First-principles data

Within PBEsol on r2SCAN geometries, Ga diffusing by the vacancy mechanism in hexagonal Ti2AlC (P63/mmc, no. 194) (on Al's site, paired with a vacancy of Al) (remark: the same calculation in r2SCAN missed its lab check; diffusion in real samples may be far faster) is found to have an activation energy of diffusion with equilibrium vacancies (against bulk Al) of 3.82 eV.
a 6-atom Re cluster on monolayer WS2 (lowest form found, unreacted with the surface) was studied in HSE06+D3(BJ)//r2SCAN+rVV10 (remark: the same calculation in r2SCAN+rVV10 missed its lab check), where its binding energy per atom against free atoms (positive if bound) equals 4.23 eV.
Within harmonic transition-state theory on RPBE//rev-vdW-DF2, reaction of adsorbed Ni(tmeda)Cl2 with adsorbed AlI3 to give adsorbed Ni(tmeda)Cl and adsorbed AlClI3 on Al-terminated NiAl(100) (tmeda: tetramethylethylenediamine) (remark: an adsorbate has partly split; the barrier may be far too high, as the path may not begin at the reactant's lowest pose; only an estimate, as no saddle converged; further bonds break past the saddle) is found to have a log10 of the backward rate constant in s⁻¹ (300 °C, per site at unit coverages) of 9.7.
Interstitial C in C (Fd-3m) (net spin 1 μB at charge -1 and 0 μB at charge -2, in a metastable form at charge -1) was studied in HISS (remark: such values missed their lab check), where its vertical emission energy if radiative (electron capture at charge -1) equals 0.44 eV, its vertical photoionization energy (electron release from charge -2) equals 0.59 eV, its vertical emission energy if radiative (hole capture at charge -2) equals 5.43 eV and its vertical photoionization energy (hole release from charge -1) equals 5.58 eV.
polar o-Hf0.5Zr0.5O2 with 3.12% of the cations replaced by Be and 1.56% of the O sites left vacant as compensation ((001) film at +2% biaxial strain, one quasi-random Zr16Hf15BeO63 cell, lowest unconstrained path found for polarization reversal in 32 formula units) was studied in DFT-LDA (remark: not checked against measurements; the path passes a structure below both polar states), where its switching barrier equals 21.7 meV per formula unit.
Interstitial Pt in InAl7N8 (Cm) (an ordered alloy) was studied in G0W0 from r2SCAN + r2SCAN relaxation energies (remark: a lower state may be missing; spin-orbit coupling matters here, and is left out; less sure for a partly filled d or f shell; the host's gap may be too narrow; not converged with the cell's size; not checked against measurements), where its transition level above valence band (+1/0) equals 1.49 eV.
An O atom (bonded to 2 In and 2 Zn; to 2 In and 1 Zn without the defect; 3.86 Å from the defect) at interstitial H (charge -1; as a hydroxyl; nearest metals Zn at 2.5 Å, In at 2.5 Å, Zn at 2.5 Å, In at 2.6 Å and Zn at 2.6 Å) in melt-quenched amorphous InGaZnO4 (quench rate 3 K/ps) was studied in HSE06 on r2SCAN geometries (remark: such values missed their lab check; a learned potential made the glass; it may ionize in a larger cell; metals trap two of the electrons, and in HSE06 such forms are almost never as stable as charge +1; includes a lasting rearrangement of the glass), where its quadrupole coupling C_Q of ¹⁷O equals -3.46 MHz.
The recoil ejection of AlCl from the surface of chlorinated α-Al2O3(0001), with 5.1 terminal Cl and 5.1 bridging OH per nm² (kick along the outward normal to the group fragment of 1 Al and 1 Cl as a whole, which has 3 Al-O bonds to the surface and whose Al lies 2.09 Å below the highest atom, 1.37 nm² cell at 0 K, one trajectory after a recoil of 20.64 eV) was studied in r2SCAN molecular dynamics, where its rise of the fragment of 1 Al and 1 Cl (at 65.26 fs) equals 3.54 Å.
Within HSE06-D3(BJ)//r2SCAN+rVV10, the etch step (*N)2(*NH)SiF + HF(g) → (*N)(*NH)SiF2 + *NH (HF breaking the Si-N back bond (to *N), with a neighbouring group of the surface as the proton's relay) on β-Si3N4(0001) (OH: 6.0 nm⁻², NH: 6.0 nm⁻²) (1.50 nm² cell) (remark: not checked against measurements; the surface is metastable, as it has a lower form) is found to have an adsorption energy before reaction (negative if bound) of -0.56 eV, a reaction energy (from the separated reactants to the product) of 0.29 eV and a reaction energy (from the separated reactants to the product, at the best site found) of -0.10 eV.
hexagonal ZnO (zinc oxide) (P63mc, no. 186) (wurtzite structure, under a constant hydrostatic pressure of 8 GPa, in tension along [0001], other stresses relaxed, stress and strain counted from the hydrostatic state) was studied in r2SCAN meta-GGA (remark: on a k-mesh that may miss the band edges), where its computed band gap (at 25% tensile strain) equals 0.33 eV.
A periodically ordered alloy containing 1 Te_Cu per 16 Cu lattice sites in Cu (copper) (Fm-3m, no. 225) (neutral Cu15Te cell of symmetry Im-3m) was studied in DFT (PBEsol), where its mean lattice constant a (of the host's cell) equals 3.643 Å.
The band of the Zr-O stretch of OH bonded to Zr (one mode per cell) at the reacting site after the step O-HfCl3* + H2O → O-HfCl2(OH)* + HCl (earlier: HfCl4 binds at O-H and loses Cl as HCl) on hydroxylated m-ZrO2(-111) (4.5 μ-OH per nm²) (1.3 nm² cell) was studied in DFT (PBEsol) (remark: not checked against measurements; the product may have lower forms; less sure, as it couples to atoms that were held), where its infrared intensity (per cell, field normal to the surface) equals 26 km/mol.